{"compound": "YSc3Al3N7", "space_group": "Cm", "system": "neutral Al vacancy (site 3 of 3), 42-atom cell", "method": "TASK", "remark": "doubtful: the moment doesn't fit the electron count, so bands are partly filled on this k-mesh", "net magnetic moment of the simulation cell (spin only) [μB]": 2.007, "maximum atom-resolved spin moment [μB]": 0.530}
{"compound": "Y2FeIn8", "space_group": "Cmmm", "method": "r2SCAN", "remark": "not the ground state; doubtful", "electronic DOS in a window of about ±0.4 eV centered on the Fermi energy [states/eV per atom]": 0.493}